r²SCAN predicts that SrZrN2 (P63/mmc) has a net magnetization of 0.00 μB per atom.
rev-vdW-DF2 predicts that KInI2 (P4/mmm) has a net magnetization of 0.00 μB per atom.
r²SCAN predicts that PbAcCuS3 (Cmcm) has a net magnetization of 0.00 μB per atom.
r2SCAN+rVV10 predicts that Sr2SiS4 (P21) has a net magnetization of 0.00 μB per atom.